- TiIr<sub>4</sub>Zn<sub>3</sub> in I4/mmm, Ir-193 Mossbauer data: r2SCAN electric quadrupole splitting at the iridium nucleus -0.39 mm/s, iridium electric field gradient (V<sub>zz</sub>) -2.48 ×10²¹ V/m², Ir-site field-gradient asymmetry parameter 0.28
- Na<sub>2</sub>BiAuCl<sub>6</sub> in P1, Au-197 Mossbauer data: r2SCAN+rVV10 electric quadrupole splitting at the gold nucleus -3.73 mm/s, gold electric field gradient (V<sub>zz</sub>) -34.8 ×10²¹ V/m², Au-site field-gradient asymmetry parameter 0.24